When an extra Ga atom in amorphous ZrO2 (mean over cells' lowest sites) is calculated with DD-PBE0 on r²SCAN geometries (remark: not checked against measurements; a learned potential made the glass; a charge between them is left out, as it didn't stay on the guest), the E(+3/+1) - E$_{VBM}$ is 3.97 eV. When a substitutional rhenium impurity at the cadmium site in zinc blende cadmium sulfide (F$\bar{4}$3m) is calculated with hybrid DFT (HSE06), the closest rhenium–sulfur distance, charge state 0 is 2.48 Å and the Re off-site displacement, q = 0 is 0.03 Å. We ran PBEsol on r²SCAN geometries on an added Ir atom in a-Ga$_2$O$_3$ (averaged over the lowest-energy site in each cell) (remark: not checked against measurements; a learned potential made the glass; charge or spin leaves the guest in some cells) and found that its E(+3/+2) - E$_{VBM}$ is 1.20 eV and its E(+2/+1) - E$_{VBM}$ is 1.23 eV. We ran binary-encounter-Bethe (BEB) theory on G0W0 levels//ωB97X-D3(BJ) on gaseous NbO(OH)(OiPr)2 (name: hydroxodiisopropoxooxoniobium) (remark: not checked against measurements) and found that its Maxwell-averaged electron ionisation rate coefficient ⟨σv⟩ at T$_e$ = 2 eV is 4.4e-16 m³/s, its Maxwell-averaged electron ionisation rate coefficient ⟨σv⟩ at T$_e$ = 3 eV is 4.3e-15 m³/s, its Maxwell-averaged electron ionisation rate coefficient ⟨σv⟩ at T$_e$ = 5 eV is 3.2e-14 m³/s and its Maxwell-averaged electron ionisation rate coefficient ⟨σv⟩ at T$_e$ = 10 eV is 1.8e-13 m³/s.